First-principles data

At the r2SCAN meta-GGA level, Pb2Sn2TeSSe2 (P4/mmm) (m/n superlattice, m = 3, n = 3) shows a volume of 29.2 Å³/atom.

At the GGA-PBEsol level, ZnCdSeTe (P3m1) (m/n superlattice, m = 3, n = 3) shows a volume of 27.9 Å³/atom.

According to MACE-MPA-0 (machine-learned potential), the Mn-Ni-Al compound MnNi3Al4 (P4/mmm) has a volume of 12.3 Å³/atom.

According to PET-MAD-S 1.6+D3(BJ) (machine-learned potential), the sodium silver chloride NaAgCl2 (P4/nmm) (m/n superlattice, m = 4, n = 4) has a volume of 21.2 Å³/atom.

According to PET-OMat-S (machine-learned potential), MnRuO3 (R3c) (remark: doubtful: it relaxed to a cell whose proportions differ from the given one's by over 8%) has a volume of 11.1 Å³/atom.

According to GGA-PBEsol, CuPt-ordered Ga2PAs has a volume of 21.3 Å³/atom.

At the GGA-PBEsol level, Ga4N2PAs (Pm) shows a volume of 16.1 Å³/atom.

According to PET-OMAD-S (machine-learned potential), the silver gallium aluminum selenide Ag2GaAlSe4 (I-4) has a volume of 24.2 Å³/atom.

According to GGA-PBE, MoGeSi (Cmmm) has a volume of 14.5 Å³/atom.

At the RPBE level, TaNbAsP (Imm2) (m/n superlattice, m = 1, n = 1) shows a volume of 17.2 Å³/atom.

According to PET-OMat-S (machine-learned potential), the Co-Ni-Pd compound CoNiPd (P3m1) has a volume of 12.5 Å³/atom.

According to PET-OMAD-S (machine-learned potential), Ti2Zr2SiGe (C2/m) (m/n superlattice, m = 2, n = 2) has a volume of 17.6 Å³/atom.

At the GGA-PBEsol level, NiPdSi2 (P21/m) shows a volume of 13.3 Å³/atom.

At the LAK level, zinc-blende SiGe (F-43m) (1 + 1 superlattice) shows a volume of 22.2 Å³/atom.

At the GGA-PBEsol level, the Ru-Co compound RuCo4 (C2/m) shows a volume of 10.9 Å³/atom.

At the PET-MAD-S 1.6 (machine-learned potential) level, TaNbCN (P321) (m/n superlattice, m = 1, n = 1) shows a volume of 11.8 Å³/atom.